{"compound": "Si2N2O", "system": "Si knock-on, sinoite structure, c < b < a, PKA bonded to 3 N and 1 O, 200-atom cell, 0 K, recoil along [-1 -0.34 0.94], 36° from the nearest bond direction, impact parameter 0.9 Å to the N atom 3.8 Å ahead", "method": "r²SCAN molecular dynamics", "remark": "not checked against measurements; run without spin, though a magnetic state lies lower", "excess energy of the relaxed damaged cell over the undamaged cell following a recoil of 32.6 eV [eV]": 15.86}
{"compound": "BN", "system": "B knock-on, hexagonal BN structure, atom with 3 N neighbours, 192 atoms at 0 K, lattice from r2SCAN+rVV10, recoil direction [-0.54 -0.46 1 0.4] (43° from a bond), passing 0.8 Å from the B atom 5.0 Å along the path, one run with a 32.6 eV recoil", "method": "DFT (r2SCAN)", "remark": "not checked against measurements; run without spin, though a magnetic state lies lower", "stored energy of the relaxed damage [eV]": 14.42}
{"compound": "WS2", "system": "W knock-on, 2H phase, S coordination 6, 150 atoms, 0 K, r2SCAN+rVV10 a and c, recoil ~3° from the direction of one bond, toward the neighbour, 3° from the nearest bond, polar angle 130° from c, impact parameter 0.1 Å relative to the S atom 2.4 Å ahead", "method": "r²SCAN molecular dynamics", "remark": "not checked against measurements", "excess energy of the relaxed damaged cell over the undamaged cell following a recoil of 27.1 eV [eV]": 14.67, "excess energy of the relaxed damaged cell over the undamaged cell following a recoil of 29.7 eV [eV]": 14.84}
{"compound": "InGaZnO4", "system": "O knock-on, layered Ga/Zn-ordered phase, axes b < a < c, first shell 2 Ga and 2 Zn, N = 182, 0 K, initial velocity along [0.54 1 0.46], 52° from the nearest neighbour bond, In atom 4.6 Å along the track at 1.1 Å impact parameter, one trajectory, recoil energy 14.3 eV", "method": "RPBE on r²SCAN geometries", "remark": "not checked against measurements", "stored energy of the relaxed damage [eV]": 5.22}
{"compound": "GaSb", "space_group": "F-43m", "system": "Ga knock-on, single 24.8 eV recoil along [-1 0.15 0.55] in a 144-atom cell at 0 K, 4-fold Sb coordination, launched 46° from the vector to a bonded neighbour, initial line of flight passing 1.2 Å from the Sb atom 4.9 Å ahead", "method": "PBEsol on r²SCAN geometries", "remark": "not checked against measurements; the atoms were still rearranging at a trajectory's end", "stored energy of the relaxed damage [eV]": 1.22}
{"compound": "AlAs", "space_group": "F-43m", "system": "recoiling As atom, bonded to 4 Al, 144-atom cell at 0 K, kicked about 3° off [111], 68° from pointing at a bonded neighbour, on a line that passes 2.1 Å from the Al atom 4.2 Å ahead, one trajectory after a recoil of 14.3 eV", "method": "RPBE on r²SCAN geometries", "remark": "not checked against measurements", "stored energy of the relaxed damage [eV]": 4.58}
{"compound": "SiO2", "system": "O knock-on, 180-atom α-quartz-type supercell at 0 K, primary knock-on atom with 2 bonded Si neighbors, impulse tilted approx. 3° from [10-10] and 28° from the direction toward one of them, Si atom at forward distance 1.4 Å and perpendicular distance 0.8 Å", "method": "r²SCAN molecular dynamics", "remark": "not checked against measurements", "excess energy of the relaxed damaged cell over the undamaged cell following a recoil of 35.7 eV [eV]": 5.16, "excess energy of the relaxed damaged cell over the undamaged cell following a recoil of 39.1 eV [eV]": 8.88, "excess energy of the relaxed damaged cell over the undamaged cell following a recoil of 42.8 eV [eV]": 9.05}
{"compound": "ordered In0.5Ga0.5As", "system": "Ga knock-on, CuAu-ordered zinc blende, PKA bonded to 4 As, 144-atom supercell, 0 K, recoil ≈3° off [-1-1-1], 68° from the nearest bond direction, impact parameter 2.2 Å to the In atom 3.5 Å ahead, single trajectory at E_PKA = 7.57 eV", "method": "DFT (r2SCAN)", "remark": "not checked against measurements", "stored energy of the relaxed damage [eV]": 4.65}
{"compound": "Sb2Te3", "system": "Sb knock-on, tetradymite structure, primary knock-on with 6 Te bonds, 140 atoms at 0 K, r2SCAN+rVV10 cell, initial momentum along [-0.07 1 -0.93 -0.04], 44° from the nearest bonded neighbour, 2.0 Å impact parameter on the Sb atom 3.8 Å ahead", "method": "r²SCAN molecular dynamics", "remark": "not checked against measurements", "excess energy of the relaxed damaged cell over the undamaged cell following a recoil of 9.95 eV [eV]": 2.71}